DFT results

Compound & Space group & System & Functional & Result \\
\hline
intermetallic TiRuCoGa & F-43m & at 2 GPa & DFT (PBEsol) & near-Fermi-level density of states (DOS, window half-width ≈ 0.2 eV) 0.136 states/eV per atom \\
SnGe2Te3 & Cm & - & r2SCAN meta-GGA & average volume per atom 30 A^3/atom \\